In the lab, CuAl (C2/m) shows a band gap of 0 eV (metallic, no gap). CuAl in Cmmm was studied in DFT (PBEsol), where its computed energy band gap equals 0.00 eV.

HfMg4GeO8 in F-43m was studied in DFT (PBEsol), where its bulk modulus B equals 155 GPa.

Within DFT (PBEsol), Al6NbTi in Cmmm is found to have a computed energy band gap of 0.00 eV.

Within SevenNet-0 (machine-learned potential), TiPtCu2 in Cmcm is found to have an average volume per atom of 13.9 A^3/atom.

Within PET-OMAD-S (machine-learned potential), Rb2ZnSiTe4 in I-42m is found to have an E_form of -0.58 eV atom⁻¹.

Ga2ZnSTeSe2 in P1 was studied in MS-B86bl, where its average volume per atom equals 25.8 A^3/atom.

Hg3S2Se in C2/c was studied in DFT (r2SCAN), where its average electron effective mass equals 0.34 m_0.

CuCo2SrO4 in P4/mmm was studied in DFT (PBEsol) (remark: doubtful: the cell and its end members may not have kept one structure), where its mixing energy relative to SrCu3O4 and SrCo3O4 in the P4/mmm structure equals 24.04 meV per atom.

PtHf2Si2 in Immm was studied in vdW-DF2, where its near-Fermi-level density of states (DOS, window half-width ≈ 0.2 eV) equals 0.550 states/eV per atom.

Within hybrid DFT (HSE06), BiAlO3 in C2/m is found to have a lowest ω_opt(Γ) (< 0 if imaginary) of 72.09 cm-1.

Within hybrid DFT (HSE06), NaLaSrSSe2 in Cmcm is found to have a computed smallest direct gap of 2.903 eV.

Within DFT (PBEsol), NbMo5PtAl in Pmm2 (remark: without LO-TO splitting) is found to have a highest Γ-point phonon frequency of 342 cm-1.

Within DFT (r2SCAN), Al2Si2AsP in Cm is found to have an E_form of -0.39 eV atom⁻¹.

diplatinum silicide in I4/mmm (+1.8% shear, axes [110] and [001]) was studied in DFT (PBEsol), where its near-Fermi-level density of states (DOS, window half-width ≈ 0.2 eV) equals 0.249 states/eV per atom, its Fermi velocity averaged over the Fermi surface equals 10.44 10⁵ m/s, its elastic strain energy equals 1.003 meV per atom and its τ equals 1.127 GPa.

Within DFT (PBEsol), Mo3In in P4/mmm is found to have an average volume per atom of 16.7 A^3/atom.

A15 AuTi3 was studied in OFR2, where its near-Fermi-level density of states (DOS, window half-width ≈ 0.2 eV) equals 0.926 states/eV per atom.

In5NP3As in Imm2 (under uniaxial strain of -1% in the [100] direction) was studied in GFN1-xTB (tight binding), where its average volume per atom equals 24.6 A^3/atom.

Ca2SnTe3 in Immm was studied in MS0 (remark: doubtful), where its hole effective mass m_h* harmonically averaged over directions equals 0.259 m_0.

Within r²SCAN+D3(BJ), KSnSe2S in P-1 is found to have an E_form of -0.79 eV atom⁻¹.

LaH2I in R-3m (+4.5% shear strain between [11-20] and [1-100]) was studied in HISS, where its computed smallest direct gap equals 3.659 eV.

Within MACE-MPA-0 (machine-learned potential), In4N3P in P3m1 is found to have an E_form of 0.06 eV atom⁻¹.

Ba2CaRuS6 in I4/m was studied in DFT (r2SCAN), where its lowest ω_opt(Γ) (< 0 if imaginary) equals -123.2 cm-1.

GaInSe2Te in Cm was studied in r²SCAN+D3(BJ), where its computed energy band gap equals 0.00 eV.

Within hybrid DFT (HSE06), PtW2 in I4/mcm (remark: without LO-TO splitting) is found to have a highest Γ-point phonon frequency of 286 cm-1.

HfPtSSe3 in P3m1 was studied in DFT-LDA, where its average volume per atom equals 21.4 A^3/atom.

Pb2RhRuBa2 in P-4m2 was studied in hybrid DFT (HSE06), where its bulk modulus B equals 35 GPa.

RbKNaAs in P63mc was studied in MS-PBEl, where its hole effective mass m_h* harmonically averaged over directions equals 0.937 m_0.

PtHfBa2O6 in Fm-3m was studied in DFT-LDA, where its lowest ω_opt(Γ) (< 0 if imaginary) equals 124.9 cm-1.

Within WC, InZnAuTi in F-43m is found to have a near-Fermi-level density of states (DOS, window half-width ≈ 0.2 eV) of 0.849 states/eV per atom and a Fermi velocity averaged over the Fermi surface of 2.212 10⁵ m/s.

SnGe6Si in P3m1 (under 1 GPa) was studied in N12, where its lowest ω_opt(Γ) (< 0 if imaginary) equals 42.36 cm-1.

SnGe5 in P3m1 (under 4.5 GPa) was studied in DFT-LDA, where its lowest ω_opt(Γ) (< 0 if imaginary) equals 45.17 cm-1.

Within DFT (PBEsol), CuIn3P2S2 in P-4m2 (remark: without LO-TO splitting) is found to have a highest Γ-point phonon frequency of 336 cm-1.